Simulation summary

reaction Ni(CH3C(O)CC(CH3)O)(acac)* → Ni(acac)* + CH3C(O)CC(CH3)O* on Al/Ni-terminated NiAl(110), acac: acetylacetonate | harmonic transition-state theory on optB88-vdW//rev-vdW-DF2 (remark: the same calculation in rev-vdW-DF2 missed its lab check on barriers; no saddle was found on the path) | log10 of the forward rate constant in s⁻¹ (200 °C) 10.3 | log10 of the forward rate constant in s⁻¹ (300 °C) 10.8 | log10 of the forward rate constant in s⁻¹ (400 °C) 11.2 | log10 of the backward rate constant in s⁻¹ (300 °C, per site at unit coverages) 11.9
non-crystalline In-Zn oxide of metal composition In:Zn = 1:3, Zn atom (bonded to 5 O; to 4 O without the defect; 2.68 Å from the defect) at interstitial H (charge -1; as a hydroxyl; nearest metals Zn at 2.0 Å, Zn at 2.2 Å, Zn at 2.6 Å, In at 2.6 Å and Zn at 2.7 Å) | HSE06 on r2SCAN geometries (remark: such values missed their lab check; a learned potential made the glass; it may ionize in a larger cell; metals trap two of the electrons, and in HSE06 such forms are almost never as stable as charge +1) | quadrupole coupling C_Q of ⁶⁷Zn -11.0 MHz
a-InGaZnO (In:Ga:Zn = 1:1:4), O atom (bonded to 1 In and 2 Zn at 1.90 to 2.07 Å), pristine, quenched model 4 | LAK on r2SCAN geometries (remark: such values missed their lab check; a learned potential made the glass) | quadrupole coupling C_Q of ¹⁷O 4.33 MHz
Si vacancy with added 2 H near the interface of Si3N4 on Si(001), at a depth of 3.8 Å in the Si from interface 1 | r²SCAN (remark: one site in one model; the defect moves or rebonds away from this site; includes a wider rearrangement of the stack; the carrier is trapped on other atoms nearby; not checked against measurements) | binding energy (positive if bound) relative to 2 separate atoms of interstitial H 8.5 Å into the Si (Fermi level at mid-gap of Si) 3.74 eV
a-Si₃N₄ surface bearing 4.3 NH₂ groups and 4.3 NH groups per nm², reaction [C5HF6O2]* + Ru(EtCp)2 → EtCp* + [C5HF6O2]Ru(EtCp) (Ru(EtCp)2 = bis(ethylcyclopentadienyl)ruthenium) at a full inhibitor layer of hexafluoroacetylacetone (enol) (bound by Hhfac + NH2* → C5HO2F6* + NH3; 1.7 per nm²), less one molecule per cell,, simulation cell cross-section 1.16 nm² | HSE06-D3(BJ)//r2SCAN+rVV10 (remark: not checked against measurements; from a constrained structure, not a true saddle; its edge-sharing tetrahedra may be unusually reactive; one patch of a glass that a learned potential made; the slab has a lower form) | transition-state energy (relative to the separated reactants) 4.96 eV | activation barrier (from the adsorbed state) 6.24 eV
amorphous SiO₂ capped with amorphous Hf₀.₅Zr₀.₅O₂, O atom (bonded to 3 Hf at 2.00 to 2.19 Å; 4.4 Å into the amorphous Hf0.5Zr0.5O2 from the interface) in a stack | HSE06 ΔSCF (remark: atoms' shifts narrowly missed their lab check; one small model of the interface) | core-level O 1s binding-energy shift (relative to the mean line inside the amorphous Hf0.5Zr0.5O2) -0.41 eV
reaction Mo((CH3)3CN)2(N(CH3)2)2* → Mo((CH3)3CN)2(N(CH3)2)* + N(CH3)2* on Mo(110) precovered with 1.7 N(CH3)2 per nm², cell cross-section 1.75 nm^2 | harmonic transition-state theory on rev-vdW-DF2 (remark: this method missed its lab check on clean surfaces' barriers; may be too fast, as any rise to the separated fragments isn't counted) | log10 of the forward rate constant in s⁻¹ (200 °C) 11.2 | log10 of the forward rate constant in s⁻¹ (300 °C) 11.5 | log10 of the forward rate constant in s⁻¹ (400 °C) 11.8 | log10 of the reaction probability per collision from the gas (300 °C, if the layer doesn't block it) 0.0
gaseous Rh(OH)⁺, quartet, cation of: hydroxorhodium | ωB97X-D3(BJ) (remark: a ground state's spin is unsure) | zero-point energy 0.320 eV